{"formula": "monoclinic ordered Y3PSe1.5S0.5", "sg": "C2/m, no. 12", "xc": "r2SCAN meta-GGA", "Y 4d PDOS per atom integrated over occupied states": 2.1, "P 3p PDOS per atom integrated over occupied states": 3.9, "E_F-referenced center of mass of the occupied P 3p partial DOS [eV]": -3.56, "Se 4p PDOS per atom integrated over occupied states": 4.7, "E_F-referenced center of mass of the occupied Se 4p partial DOS [eV]": -4.81, "S 3p PDOS per atom integrated over occupied states": 4.6}
{"formula": "tetragonal GdCoGa5", "sg": "P4/mmm, no. 123", "xc": "r2SCAN meta-GGA", "Ga 4s PDOS per atom integrated over occupied states": 1.1, "E_F-referenced center of mass of the occupied Ga 4s partial DOS [eV]": -6.50, "Ga 4p PDOS per atom integrated over occupied states": 2.0, "E_F-referenced center of mass of the occupied Ga 4p partial DOS [eV]": -3.58}